{"compound": "Ba2ZnBi2", "space_group": "Ibam", "system": "H at an interstitial site (H_{i}), optimal growth conditions for forming the defect", "method": "r2SCAN+rVV10 with HSE06 band edges", "remark": "further charges may be stable", "E_form at the VBM (q = +1) [eV]": 1.34, "E_form at the VBM (q = -1) [eV]": 1.41}
{"compound": "Mg3WO6", "space_group": "R-3", "system": "Li on Mg's site, in the growth that favours it most", "method": "r2SCAN with HSE06 band edges", "E_form at the VBM (q = 0) [eV]": 1.49, "E_form at the VBM (q = -1) [eV]": 2.93}